r2SCAN+rVV10 run on rutile TiO2 with 1 Al for Ti and 1 Ta for Ti in 8 formula units, lowest arrangement found, (110) film clamped to the lattice of IrO2, space group Cm, the ideal rutile cell's axes a ≤ b (remark: not checked against measurements; for one orientation of the dopants; the cell is polar, so this may be a frozen ferroelectric's response; undoped rutile TiO2 comes out much too soft; includes local shifts around the defects) finished: P_ion (formal charges) = 26.1 μC/cm²
LDA run on Sr4Ti3O10 in the Ruddlesden-Popper structure with 4 substitutional Ca on the Sr sublattice per 2-formula-unit cell, lowest arrangement found, stress-free, space group Aea2, the ideal Ruddlesden-Popper cell's axes a ≤ b (remark: not checked against measurements; the Ruddlesden-Popper cell can't hold tilts that may lower it; the cell is polar, so this may be a frozen ferroelectric's response; includes local shifts around the defects) finished: P_ion (formal charges) = 12.3 μC/cm²